CaCdC2O6 [R-3]; MS1; calculated minimum direct energy gap 5.019 eV
ordered Al2Te1.5Se1.5 [Cm]; DSH; calculated minimum direct energy gap 3.504 eV
Ga3Al2P4As [R3m], +1.5% biaxial strain in the (0001) plane; HSE06; calculated minimum direct energy gap 2.221 eV
Al1 Cl4 Hg2 Tl1 [Cm]; rSCAN; calculated minimum direct energy gap 1.954 eV